- H-terminated Si(100)-(2×1) (one H per dimer atom), band of the Si-B stretch of B bonded to two Cl and Si (mixed with the symmetric B-Cl stretch of Cl bonded to B; one mode per cell) at the reacting site after the step Si-H* + BCl3 → Si-BCl2* + HCl, cell area 1.2 nm²: r2SCAN+rVV10 (remark: not checked against measurements; this method's intensities are noisy on Si and Ge, and weak ones by twofold or more; the product may have lower forms) integrated IR absorption intensity per cell, polarised along the surface normal 48 km/mol
- α-cristobalite SiO2(101) with 4.9 Si-H per nm², band of the Si-H stretch of SiH bonded to three O (8 modes per cell), cell area 1.6 nm²: rev-vdW-DF2 (remark: not checked against measurements) integrated IR absorption intensity per cell, polarised along the surface normal 260 km/mol